Calculated properties

At the r²SCAN+SOC level, Sc3SeS [P2/m] (constrained to the In3SeS lattice) shows a N(E) within ~0.2 eV of EF of 0.803 states/eV per atom.
At the DFT (LDA) level, NbVMo2 [P4/mmm] shows a N(E) within ~0.2 eV of EF of 0.684 states/eV per atom and a mean Fermi velocity ⟨vF⟩ of 6.702 10⁵ m/s.
According to DFT (LDA), Mg2Pd3As [R-3m] has a N(E) within ~0.2 eV of EF of 0.520 states/eV per atom.
At the r²SCAN+SOC level, C15 Cr2Ta (under biaxial strain of +2.25% in the (111) plane) shows a N(E) within ~0.2 eV of EF of 0.889 states/eV per atom, an elastic strain energy of 15.52 meV atom⁻¹ and a mean in-plane stress σ∥ (positive = tensile) of 7.927 GPa.
According to HSE12s, ordered Zr0.5Ti1.5CS [P3m1] has a N(E) within ~0.2 eV of EF of 0.206 states/eV per atom.
At the r²SCAN+rVV10 level, NiIrMnTi [Pmmm] (remark: not the ground state) shows a N(E) within ~0.2 eV of EF of 0.458 states/eV per atom, a mean Fermi velocity ⟨vF⟩ of 4.011 10⁵ m/s, a spin polarization near the Fermi level of -72.40 % and a maximum local spin moment of 3.635 μB.
At the DFT-HSE06 level, InCu2Pd3 [P-6m2] shows a N(E) within ~0.2 eV of EF of 0.641 states/eV per atom.
At the DFT (LDA) level, Zr2N2Te [P6_3/mmc] (under biaxial strain of +2% in the (0001) plane) shows a N(E) within ~0.2 eV of EF of 0.105 states/eV per atom.
At the DFT-HSE06 level, tetragonal GeP shows a N(E) within ~0.2 eV of EF of 0.174 states/eV per atom and a mean Fermi velocity ⟨vF⟩ of 17.37 10⁵ m/s.
At the DFT-PBEsol level, ZnNbF6 [P312] (at 20 GPa) shows a N(E) within ~0.2 eV of EF of 1.079 states/eV per atom.
At the BEEF-vdW level, In2Pd [Fm-3m] shows a N(E) within ~0.2 eV of EF of 0.414 states/eV per atom, a mean Fermi velocity ⟨vF⟩ of 10.56 10⁵ m/s, a Hill-averaged shear modulus GH of 20.46 GPa, an isotropic Young's modulus in the Voigt–Reuss–Hill (VRH) scheme of 55.09 GPa, a single-crystal elastic constant C11 of 85.92 GPa and a single-crystal elastic constant C12 of 46.68 GPa.
According to DFT-r2SCAN, Rh2HfSc [Fm-3m] has a N(E) within ~0.2 eV of EF of 0.739 states/eV per atom and a mean Fermi velocity ⟨vF⟩ of 4.860 10⁵ m/s.
At the r²SCAN+rVV10 level, Zr3S4Te2 [P-3m1] (under biaxial strain of +1% in the (0001) plane) shows a N(E) within ~0.2 eV of EF of 0.180 states/eV per atom, an elastic strain energy of 2.061 meV atom⁻¹ and a mean in-plane stress σ∥ (positive = tensile) of 1.228 GPa.
According to DFT-r2SCAN, Ga4AsBi3 [I-42m] has a N(E) within ~0.2 eV of EF of 0.026 states/eV per atom.
According to DFT-HSE06, AlZnRhIr [F-43m] (under biaxial strain of -2.4% in the (110) plane) has a N(E) within ~0.2 eV of EF of 0.184 states/eV per atom, a mean Fermi velocity ⟨vF⟩ of 12.16 10⁵ m/s, an elastic strain energy of 22.78 meV atom⁻¹ and a mean in-plane stress σ∥ (positive = tensile) of -12.10 GPa.
At the DFT-HSE06 level, CoTa2 [I4/mcm] shows a N(E) within ~0.2 eV of EF of 0.642 states/eV per atom.